{"compound": "sphalerite ZnSe", "system": "Al_i", "method": "HSE06", "remark": "the guest may have taken a host atom's site; this charge state isn't settled", "shortest Al–Zn bond length, q = +1 [Å]": 2.40}